According to r2SCAN, a sheet of WSeTe has a computed band gap of 1.6 eV.
At the GW (G0W0@LDA) level, MoS2Te2W in P3m1 shows a computed band gap of 0.8 eV.
At the r2SCAN+D3(BJ)-ATM level, a sheet of Y2Te2Se (two layers, turned 180°, Te over Te) shows a computed band gap of 1.2 eV.
According to HSE06@PBE, GeHf2O8Si in I-4 has a computed band gap of 6.6 eV.
According to GW (G0W0@PBE), GeHfO8SiSn in Cmm2 (1 + 1 superlattice) has a computed band gap of 4.1 eV.
At the BLYP level, Mo2OP2 in R-3m shows a computed band gap of 0.0 eV.
According to PBEsol, BrCl2IK4 in P2/m (1 + 1 superlattice) has a computed band gap of 4.1 eV.
According to MS2, ordered AlSb0.25As0.75 in P3m1 has a computed band gap of 1.1 eV.
According to GW (G0W0@PBEsol), BGaP2 in P3m1 has a computed band gap of 1.0 eV.
At the PBEsol level, YbTlSSe in R3m shows a computed band gap of 0.0 eV.
At the RPBE level, FeNiSeTe in P3m1 (3 + 3 superlattice) shows a computed band gap of 0.0 eV.
At the r2SCAN+D3(BJ) level, a sheet of SnS2 shows a computed band gap of 2.0 eV.